Computed values

ErBO₃ in C2/c, T = 600 K
functional: r²SCAN
phonon thermal conductivity in the a direction inside one 100 nm grain: 2.1 W m⁻¹ K⁻¹
lattice thermal conductivity along the b axis within a single 100 nm grain: 2.0 W m⁻¹ K⁻¹
c-axis lattice thermal conductivity of a single 100 nm grain: 2.7 W m⁻¹ K⁻¹

Na₃Al(HPO₄)(PO₄)(OH) in C2/m
functional: r²SCAN
average self-force constant of Na: 64 N/m
average self-force constant of Al: 318 N/m
average self-force constant of H: 249 N/m
average self-force constant of P: 1049 N/m
average self-force constant of O: 376 N/m

SrB₂Se₆ in Cmc2₁
functional: r²SCAN
fixed-lattice dE_CBM/dT at 300 K: -0.54 meV/K
zero-point renormalization of the conduction band minimum at fixed lattice parameters: -88 meV
electron–phonon renormalisation of the conduction band minimum at 300 K with fixed lattice parameters: -204 meV

FeNbTe₃ in P2₁/m, T = 300 K
functional: r2SCAN+rVV10
a-axis phonon thermal conductivity κph: 1.6 W m⁻¹ K⁻¹
lattice contribution to the b-axis thermal conductivity: 7.5 W m⁻¹ K⁻¹
κL,c: 4.5 W m⁻¹ K⁻¹

PtP₂O₆F₂ in P3̄, T = 600 K
functional: r2SCAN+rVV10
a-axis phonon thermal conductivity κph: 4.6 W m⁻¹ K⁻¹
lattice contribution to the b-axis thermal conductivity: 4.6 W m⁻¹ K⁻¹

Sr₂InSbO₆ in P2₁/c
functional: r²SCAN
average self-force constant of Sr: 113 N/m
average self-force constant of In: 279 N/m
average self-force constant of Sb: 585 N/m
average self-force constant of O: 185 N/m

CuGaAlO₄ in P4₁22, T = 300 K
functional: r²SCAN
a-axis phonon thermal conductivity κph: 16 W m⁻¹ K⁻¹
lattice contribution to the b-axis thermal conductivity: 16 W m⁻¹ K⁻¹
κL,c: 13 W m⁻¹ K⁻¹

Ba₂PO₃N in Pnma, T = 300 K
functional: r²SCAN
phonon frequency below which 50% of the heat is carried: 44 cm^-1
phonon frequency below which 90% of the heat is carried: 230 cm^-1